First-principles data

| Compound | Symmetry | System | measured | Theory | Remark | Result |
|---|---|---|---|---|---|---|
| CoNiAgCu | Pmm2 | +0.5% uniaxial deformation along [001] | - | HSE | - | theoretical energy band gap 0.0 eV |
| Fe5Si7 | I4mm | -2% biaxial strain in the (001) plane | - | TASK | - | mean density of states in a window of roughly ±0.4 eV centred on E_F 0.512 states/eV per atom; degree of spin polarisation around E_F -62.94 %; largest single-site spin moment (m_max) 1.480 μB |
| europium | P63/mmc | - | Eu (Im-3m): bulk modulus = 8.3 GPa | r²SCAN | - | bulk elastic modulus 17 GPa |
| La2Au2AlInGa4 | Pmm2 | - | - | r2SCAN+rVV10+SOC | - | formation energy -0.7 eV/atom |
| ordered Si0.5Ge0.5 | P-3m1 | - | - | r²SCAN | - | lowest zone-center optical phonon frequency (negative if imaginary) 65.97 1/cm |
| titanite-type CaGe2O5 | C2/c | +5.4% shear strain between [100] and [010] | - | r²SCAN | - | theoretical energy band gap 3.3 eV |
| AlGa2N2P | Imm2 | - | - | SevenNet-l3i5 (machine-learned potential) | - | G_H 49.02 GPa; VRH-averaged elastic modulus E 124.8 GPa; ν_H 0.273; empirical Vickers hardness estimate 7.401 GPa; polycrystalline longitudinal elastic wave velocity v_l 5.881 km s⁻¹; S-wave velocity of the polycrystalline material 3.288 km s⁻¹ |
| Li3BiSe4 | I-42m | - | - | r²SCAN | - | strong-absorption onset (α = 10 μm⁻¹) 1.228 eV; R at 589 nm 25.48 %; optical constant n at 589 nm 2.353; extinction coefficient κ (λ = 589 nm) 1.178; optical constant n at 193 nm 1.963; extinction coefficient κ (λ = 193 nm) 0.761 |
| RaIrPtO6 | P312 | - | - | r²SCAN | - | largest single-site spin moment (m_max) 1.357 μB |
| Rb2CsRuF6 | Fm-3m | - | - | TPSS | doubtful: it includes the strain energy of another functional's geometry | formation energy -2.3 eV/atom |
| C10H16N2Se2 | P-1 | under 1 GPa | - | r2SCAN+rVV10 | - | theoretical energy band gap 2.8 eV |
| C10H6As4O4 | Fmmm | (001) plane strained biaxially by +2.4% | - | rVV10 | - | mean atomic volume 15 Å³ per atom |